| formula | system | method | remark | O K-edge XANES onset energy at σ = 0.25 Mb [eV] | O K-edge absorption centroid position in the 528–548 eV window [eV] | O K-edge XAS peak position (1st of 2 peaks) [eV] | O K-edge absorption peak energy (2nd of 2 peaks) [eV] |
|---|---|---|---|---|---|---|---|
| underdense amorphous InGaZnO4 of density 5.53 g/cm³ | O atom (neighbours Zn at 1.87 Å (which has 4 O), In at 2.06 Å (5 O), In at 2.13 Å (6 O)), defect-free, quenched sample 2, 1 eV broadening, energy scale calibrated to ZnO's measured peak | LAK with a full core hole on r2SCAN geometries | such values missed their lab check; a learned potential made the glass | 531.57 | 538.22 | 533.0 | 537.3 |